Calculated properties

crystal & symmetry & case & theory & remark & result \\
\hline
Mo8SiGe3 & P422 & - & HSE06 hybrid DFT & - & mean density of states in a window of roughly ±0.4 eV centred on E$_F$ 0.618 states/eV per atom \\
Ca$_3$AlO & Pm$\bar{3}$m & ε = +1% along [110], all other strain components zero & HSE06 hybrid DFT & without LO-TO splitting & top zone-centre optical mode 282 1/cm \\
VCr$_2$ & I4/mmm & - & r2SCAN meta-GGA & - & lowest ω$_{opt}$(Γ) (< 0 if imaginary) 252.6 1/cm \\
Ti$_3$CoIr$_2$Al$_6$ & Cmmm & external pressure of 15 GPa & DFT (PBEsol) & without LO-TO splitting & top zone-centre optical mode 418 1/cm \\
Ni$_2$GaAl & P6$_3$/mmc & - & HISS & - & mean density of states in a window of roughly ±0.2 eV centred on E$_F$ 0.296 states/eV per atom \\
RuCu$_2$Al & F$\bar{4}$3m & - & DFT (PBEsol) & without LO-TO splitting & top zone-centre optical mode 315 1/cm \\
CaZr$_2$TeO$_8$ & Cmmm & biaxial ε$_∥$ = +3%, (001) plane & HSEsol & - & mean atomic volume 13.0 A^3/atom \\
Sc$_4$InAl & P$\bar{6}$m2 & +1.5% shear, axes [0001] and [1$\bar{1}$00] & HSE06 hybrid DFT & - & mean density of states in a window of roughly ±0.2 eV centred on E$_F$ 0.966 states/eV per atom; energy relative to the unstrained structure 0.815 meV per atom; shear stress τ 0.775 GPa \\
LiCd$_2$GaS$_4$ & I$\bar{4}$2m & biaxial ε$_∥$ = -1.5%, (001) plane & HSE03 & - & mean atomic volume 22.6 A^3/atom \\
MnP-type platinum monogermanide & Pnma & - & HSE06 hybrid DFT & without LO-TO splitting & top zone-centre optical mode 259 1/cm \\
Be$_2$Zn$_2$STe$_3$ & P$\bar{4}$m2 & - & PBEsol+D3 & - & effective mass of electrons 0.22 m_0 \\
TaZrS$_3$Te & P3m1 & lattice fixed to that of TaMoS$_3$Te & DFT-LDA & - & mean density of states in a window of roughly ±0.2 eV centred on E$_F$ 0.793 states/eV per atom \\
AgSnGaF$_6$ & P312 & lattice fixed to that of NaSnGaF$_6$ & r2SCAN meta-GGA & - & average nearest-neighbor distance 1.993 Å; ⟨d⟩ from the Ag site to its 6 NNs 2.355 Å \\
Y2CuAl & P4/mmm & - & HSE12s & - & compression modulus 65 GPa \\
CoNi$_2$Al & R$\bar{3}$m & - & r2SCAN+rVV10 & - & theoretical VBM–CBM gap 0.00 eV \\
RuRhAl & Cmcm & on the lattice of RuCoAl & DFT (PBEsol) & - & lowest ω$_{opt}$(Γ) (< 0 if imaginary) -111.2 1/cm \\